Calculations on the (010) facet of ordered Cd0.5Zn0.5S [Cm] (thickness t = 3.9 Å) with hybrid DFT (HSE06) yield an ionization potential (IP) of 6.67 eV.

Calculations on a Hf_Nb center in Nb2MoZn intermetallic [P4/mmm] (site fraction 1/16) with hybrid DFT (HSE06) yield a D(E) averaged from about 0.4 eV below to about 0.4 eV above E_F of 0.407 states/eV per atom.

Calculations on lanthanum rhodium nickel silicide (LaRhNiSi2) [I-4m2] with MACE-MPA-0 (machine-learned potential) yield a Hill-averaged shear modulus G_H of 52.89 GPa, a Young's modulus E in the Hill approximation of 136.6 GPa, an elastic stiffness c11 of 174.6 GPa, an elastic stiffness c12 of 64.76 GPa, an elastic stiffness c13 of 87.27 GPa and an elastic stiffness c33 of 153.2 GPa.

Calculations on a (010) film of K2N2Cl (about 8 Å thick (on the ordered crystal's own axes)) with DFT (r2SCAN) yield a work function Φ of 1.54 eV.

Calculations on a V_Cu (q = 0) center in CaMg6Cu6 intermetallic [P6/mmm] (supercell size: 39 atoms) with BEEF-vdW yield a D(E) averaged from about 0.4 eV below to about 0.4 eV above E_F of 0.408 states/eV per atom.

Calculations on the (101) surface of Cu2ZrF8 [I422] (4.7 Å film) with hybrid DFT (HSE06) yield a maximum atom-resolved spin moment of 0.831 μB.

With rev-vdW-DF2, we obtain for the (10-10) facet of Sr2PtIn6 intermetallic [P-3m1] (thickness t = 11.2 Å) a work function Φ of 3.29 eV.

With MACE-MPA-0 (machine-learned potential), we obtain for TiRh3In2 [P4/mmm] a compression modulus of 134 GPa.

With HSE12, we obtain for a Se_Ga center in 3C-GaP (12.5% Se doping) (remark: doubtful) a cell spin magnetic moment of 0.250 μB and a maximum atom-resolved spin moment of 0.023 μB.

Calculations on a Hf_Zr center in zirconium titanium indium boride (ZrTi2InB) [P2/m] (site fraction 1/6) with GAM yield an energy of substitution of 0.00 eV.

Calculations on the (10-11) surface of La4Ga2Al [R-3m] (13.3 Å film) with WC yield a D(E) averaged from about 0.2 eV below to about 0.2 eV above E_F of 0.916 states/eV per atom.

Calculations on a Li_Si center in orthorhombic S2Si [Ibam] (site fraction 1/12) with r2SCAN+D3(BJ) yield an energy of substitution of 2.11 eV.

Calculations on a Rh_Ta center in lanthanum tantalum oxide (LaTaO4) [Cmc21] (12.5% Rh doping) with hybrid DFT (HSE06) yield a theoretical largest eigenvalue gap in the neighborhood of the Fermi level of 2.139 eV, a theoretical gap between the highest occupied and lowest unoccupied levels of 2.139 eV, a cell spin magnetic moment of 2 μB and a maximum atom-resolved spin moment of 0.940 μB.

With hybrid DFT (HSE06), we obtain for the (001) surface of La4Pd2Ag5 [P2/m] (8.9 Å film) a theoretical energy gap of 0.00 eV.

Calculations on the (100) facet of Hg4MgSeTe4 [Imm2] (thickness t = 9.1 Å) with hybrid DFT (HSE06) yield an ionization potential (IP) of 5.48 eV.

Calculations on a Re_Al center in tungsten aluminum oxide (WAlO4) [C2/m] (site fraction 1/8) with hybrid DFT (HSE06) yield a maximum atom-resolved spin moment of 2.496 μB.

Calculations on a Co_Fe center in manganese iron zinc nitride (MnFe2ZnN) [P4/mmm] (site fraction 1/12) with PBEsol+DMFT yield a max. long-lived d moment (PM state) of 1.907 μB and a largest unscreened (instantaneous) d-shell local moment of 2.600 μB.

Calculations on the (010) facet of S2TeZn3 [Imm2] (thickness t = 11.9 Å) with SevenNet-0 (machine-learned potential) yield a surface energy γ of 0.39 J/m^2.

Calculations on a V_F (q = 0) center (next to 1 Ni) in a sheet of nickel bismuth fluoride (NiBi2F8) (supercell size: 33 atoms) with HISS yield a theoretical largest eigenvalue gap in the neighborhood of the Fermi level of 2.756 eV, a theoretical gap between the highest occupied and lowest unoccupied levels of 2.068 eV, a cell spin magnetic moment of 5 μB and a maximum atom-resolved spin moment of 1.811 μB.

With PBEsol+D3(BJ), we obtain for a V_K (q = 0) center in Br4I2K2Te [C2/m] (36-atom cell, chemical potentials of the pure elements) (remark: doubtful: it includes the strain energy of another functional's geometry) an E_f of 4.89 eV.

With SCAN+rVV10, we obtain for titanium oxide (Ti2O3) [Pbcn] a D(E) averaged from about 0.4 eV below to about 0.4 eV above E_F of 0.515 states/eV per atom.

Calculations on Ru substituting for Fe in Nb2FeB2 [P4/mbm] (1 in 6) with hybrid DFT (HSE06) yield an energy of substitution of -0.44 eV.

Calculations on a P_O center (2-fold site) in ClGdO3Se [Pnma] (site fraction 1/12) with DFT (r2SCAN) yield a cell spin magnetic moment of 29 μB and a maximum atom-resolved spin moment of 6.927 μB.

With HSE12, we obtain for Cd2Li4S5SeSi2Te2 [P1] (remark: doubtful: it includes the strain energy of another functional's geometry) a mixing enthalpy with respect to Cm Li2CdSiSe3Te and Cm Li2CdSiS3Te of -0.342 meV/atom.